DFT results

At the LDA level, rhombohedral AuAg3In (R3m, #160) shows a density of states within about 0.2 eV of the Fermi level of 0.283 states/eV per atom.
At the HSE06+D3(BJ) level, rhombohedral V2CAs2 (R-3m, #166) shows a density of states within about 0.2 eV of the Fermi level of 0.379 states/eV per atom.
According to LDA, trigonal In3Cu2Co2Sb3 (P3m1, #156) has a density of states within about 0.2 eV of the Fermi level of 0.493 states/eV per atom.
At the GGA-PBEsol level, the (11-20) surface of TiNbCAs (P-6m2) (6.5 Å film) shows a density of states within about 0.2 eV of the Fermi level of 0.467 states/eV per atom.
According to AM05, the (010) surface of MgRh2Zn3 (P21/m) (4.0 Å film) (remark: doubtful) has a density of states within about 0.2 eV of the Fermi level of 0.458 states/eV per atom.
At the rVV10 level, a sheet of HfMoSn2Se8 (C2/m) (1 layer) (remark: not the ground state) shows a density of states within about 0.2 eV of the Fermi level of 0.435 states/eV per atom, a spin polarisation near the Fermi level of 35.58 % and a largest spin moment on one atom of 1.198 μB.
According to PBEsol+SOC, a (100)-oriented tetragonal FePt4 surface (I4/m, #87) (film thickness 6.1 Å) has a density of states within about 0.2 eV of the Fermi level of 1.169 states/eV per atom, a largest spin moment on one atom of 3.241 μB and a largest orbital moment on one atom, in size of 0.069 μB.
According to GGA-PBEsol, a (010)-oriented monoclinic Hf2NiP surface (P2_1/m, #11) (film thickness 7.1 Å) has a density of states within about 0.2 eV of the Fermi level of 0.817 states/eV per atom.
According to LDA, a (001)-oriented tetragonal YHfSb surface (P4/nmm, #129) (film thickness 8.1 Å) (remark: doubtful) has a density of states within about 0.2 eV of the Fermi level of 0.879 states/eV per atom.
At the HSE level, orthorhombic TaNbMoP3 (Amm2, #38) shows a density of states within about 0.2 eV of the Fermi level of 0.215 states/eV per atom.
At the r2SCAN+SOC level, a (100)-oriented tetragonal CaIrSn3 surface (I4mm, #107) (film thickness 7.1 Å) (remark: doubtful: the cells may differ in a second way, such as a distortion that only some of them made, so their differences needn't come from the stated change) shows a density of states within about 0.2 eV of the Fermi level of 0.555 states/eV per atom.
At the HSE level, a (110)-oriented tetragonal Mg3AuZn2 surface (P4/mmm, #123) (film thickness 4.7 Å) (remark: doubtful) shows a density of states within about 0.2 eV of the Fermi level of 0.253 states/eV per atom.
At the r²SCAN level, a (110) film of WIr (about 8 Å thick, with Pt for the outermost Ir) shows a density of states within about 0.2 eV of the Fermi level of 0.702 states/eV per atom.
According to optPBE-vdW, a thin film exposing the (001) face of SrMgZn (thickness ≈ 8 Å, indices referred to the ordered cell, Ca substituted for the outermost Sr) has a density of states within about 0.2 eV of the Fermi level of 0.726 states/eV per atom.
At the MGGAC level, a thin film exposing the (001) face of RhPt2Bi4 (thickness ≈ 12 Å, indices referred to the ordered cell, Sn substituted for the outermost Bi) shows a density of states within about 0.2 eV of the Fermi level of 0.529 states/eV per atom.
At the r2SCAN+D3(BJ)-ATM level, the (110) surface of Mg4GaSn5 (P4/mmm) (4.7 Å film) shows a density of states within about 0.2 eV of the Fermi level of 0.381 states/eV per atom.
According to GGA-PBEsol, a (100)-oriented tetragonal Y4BiTe3 surface (I4/mmm, #139) (film thickness 9.2 Å) (remark: doubtful) has a density of states within about 0.2 eV of the Fermi level of 0.468 states/eV per atom.
At the HSE level, a (100)-oriented tetragonal Ti4Fe surface (I4/m, #87) (film thickness 3.5 Å) shows a density of states within about 0.2 eV of the Fermi level of 0.831 states/eV per atom.
According to r²SCAN, a (10-11)-oriented rhombohedral Ru4Ir surface (R-3m, #166) (film thickness 4.6 Å) has a density of states within about 0.2 eV of the Fermi level of 1.197 states/eV per atom.
At the HSE level, rhombohedral Hf2C (R-3m, #166) shows a density of states within about 0.2 eV of the Fermi level of 0.481 states/eV per atom and a mean Fermi velocity of 4.712 10⁵ m/s.
At the r²SCAN level, trigonal Ta2NbSiC4 (P3m1, #156) shows a density of states within about 0.2 eV of the Fermi level of 0.455 states/eV per atom.
At the PBEsol+SOC level, a (0001)-oriented hexagonal UPt3 surface (P6_3/mmc, #194) (film thickness 5.0 Å) (remark: doubtful) shows a density of states within about 0.2 eV of the Fermi level of 1.813 states/eV per atom, a largest spin moment on one atom of 1.090 μB and a largest orbital moment on one atom, in size of 1.353 μB.
According to r²SCAN, rhombohedral ordered Mg1.5Zn1.5La (R3m, #160) has a density of states within about 0.2 eV of the Fermi level of 0.436 states/eV per atom.
According to SCAN+rVV10, a (100)-oriented tetragonal Sc2Cu2In surface (P4/mbm, #127) (film thickness 3.6 Å) has a density of states within about 0.2 eV of the Fermi level of 1.033 states/eV per atom.
At the GGA-PBEsol level, tetragonal Ru2AuAl3 (P4/mmm, #123) shows a density of states within about 0.2 eV of the Fermi level of 0.238 states/eV per atom, a shear modulus (Hill average) of 96.12 GPa, a Young's modulus (Hill average) of 247.0 GPa, an elastic constant C11 of 312.3 GPa, an elastic constant C12 of 149.5 GPa and an elastic constant C13 of 117.9 GPa.
According to LDA, a (10-10)-oriented trigonal Co3Si2 surface (P-3m1, #164) (film thickness 9.7 Å) has a density of states within about 0.2 eV of the Fermi level of 0.786 states/eV per atom.
At the LDA level, a (001)-oriented tetragonal RuGeSi surface (P4/nmm, #129) (film thickness 21.5 Å) shows a density of states within about 0.2 eV of the Fermi level of 0.357 states/eV per atom.
At the r2SCAN+rVV10 level, a (010)-oriented orthorhombic La3Pt2NiZnSn2 surface (Amm2, #38) (film thickness 6.5 Å) shows a density of states within about 0.2 eV of the Fermi level of 0.646 states/eV per atom.
At the HSE level, the (10-10) surface of MoCr2 (P63/mmc) (8.2 Å film) shows a density of states within about 0.2 eV of the Fermi level of 0.671 states/eV per atom.
At the GGA-PBEsol level, a (100)-oriented tetragonal BaAg2GaGe surface (P4/nmm, #129) (film thickness 9.1 Å) shows a density of states within about 0.2 eV of the Fermi level of 0.607 states/eV per atom.
According to optPBE-vdW, the (110) surface of YPd2Ga (Pnma) (7.6 Å film) has a density of states within about 0.2 eV of the Fermi level of 0.536 states/eV per atom.
At the LDA level, CaHg2 (P6/mmm) shows a density of states within about 0.2 eV of the Fermi level of 0.491 states/eV per atom and a mean Fermi velocity of 5.896 10⁵ m/s.